{"compound": "W_Al substitutional defect at the coincidence-site interface of Al3Sc(111) and N-terminated WC-structured TaN(0001)", "system": "one solute per 0.87 nm² of interface, lattice-matched at 1:4 surface cells with a 0° twist, mismatch strain of -1.6% and -1.6% taken up by TaN", "method": "GGA-PBEsol", "remark": "not checked against measurements; an idealized interface, with no sites tried inside the TaN; a lower, rearranged form isn't counted", "impurity segregation energy at the most favourable site with respect to a substitutional lattice site in bulk Al3Sc (negative = exothermic) [eV]": -0.25}
{"compound": "silver atom in place of aluminum at the Σ5 [001](310) symmetric tilt grain boundary in L12 Al3Sc", "system": "solute concentration at the boundary of 1 atom/1.06 nm²", "method": "RPBE", "remark": "not checked against measurements", "impurity segregation energy at the most favourable site with respect to a substitutional lattice site in bulk Al3Sc (negative = exothermic) [eV]": -0.43}